Computed values

1. carbon substituting for oxygen together with added hydrogen near the amorphous Al₂O₃/amorphous InGa₃Zn₂O₈ interface, in the amorphous InGa₃Zn₂O₈, 1.0 Å away from interface 1: DFT-r2SCAN (remark: one site in one model; a metastable level in HSE06; the glass itself may hold the carrier; the passivant doesn't stay bonded at the defect; includes a wider rearrangement of the stack; an unsure charge correction; its depth differs with its charge; the same calculation in HSE06 missed its lab check) (+6/+5) charge transition level above the VBM of amorphous InGa₃Zn₂O₈ 0.61 eV, (+3/+2) charge transition level above the VBM of amorphous InGa₃Zn₂O₈ 1.70 eV